PtSeTe in C2/m, #12; rVV10; mean density of states in a window of roughly ±0.2 eV centred on E$_{F}$ 0.393 states/eV per atom
Sc$_{2}$RuPd in Fm$\bar{3}$m, #225; GGA-PBEsol; electron-phonon interaction constant lambda 0.077; electronic mean free path at room temperature 33.33 nm
BiSAt in P2$_{1}$/m, #11, +1.5% strain applied along the [100] axis; LDA; average volume per atom 34.6 Å³ per atom
TaAu$_{6}$Al in P4/mmm, #123; r²SCAN; mean density of states in a window of roughly ±0.2 eV centred on E$_{F}$ 0.299 states/eV per atom
Be$_{2}$Zn$_{3}$CdSe$_{4}$Te$_{2}$ in P1, #1; r²SCAN; minimum optical phonon frequency ω$_{min}$ at the Γ point (imaginary modes negative) 50.20 cm-1; average ε$_{∞}$ 6.675; direction-averaged n(0) 2.583
BSi$_{2}$P in I$\bar{4}$2d, #122, pressure: 8 GPa; r²SCAN; volumetric strain -5.506 %
Ti3SnO8 in C222; SCAN+rVV10; average volume per atom 12.0 Å³ per atom
Ca$_{4}$N$_{2}$BrI in R$\bar{3}$m, #166; r2SCAN+SOC; orientationally averaged effective hole mass (harmonic average) 0.579 mₑ
Mg2ScAl3O8 in R-3m; DD-r2SCANH; calculated bandgap 7.98 eV
GeSb2Se4 in R-3m, -0.75% uniaxial strain along [0001]; PBE0; calculated minimum vertical band gap 0.914 eV
pentalithium aluminate in P2/m, #10; evGW0@r2SCAN; calculated minimum vertical band gap 8.424 eV
titanium disulfide in P4$_{2}$/mnm, #136, pressure: 6 GPa; r²SCAN; minimum optical phonon frequency ω$_{min}$ at the Γ point (imaginary modes negative) -28.16 cm-1
ε-titanium monoxide, ε$_{biax}$ = -0.8% in the (10$\bar{1}$0) plane; GGA-PBEsol (remark: without LO-TO splitting); highest optical phonon frequency at Γ 597 cm-1
HfSnS$_{4}$ in P$\bar{3}$m1, #164; PET-OMAD-S+D3(BJ) (machine-learned potential); formation energy from the elements -1.15 eV per atom
In$_{2}$B$_{5}$N$_{6}$P in R3m, #160; PET-MAD-S 1.6 (machine-learned potential); average volume per atom 9.2 Å³ per atom
MgHgS$_{2}$ in Pmc2$_{1}$, #26; PBEsol on HSE06 bands + spin-orbit coupling; electron mobility averaged over all directions at room temperature 198.3 cm² V⁻¹ s⁻¹